Task: estimate the r2SCAN with HSE06 band edges result for interstitial Al in monoclinic HfO2 (P21/c) (in the growth that favours it most, with chemical potentials relative to the elements of -0.35 eV for Al) (remark: a lower state may be missing; not checked against measurements).
Answer: E_f(q = +2, EF = E_VBM) -4.02 eV and E_f(q = +1, EF = E_VBM) 0.19 eV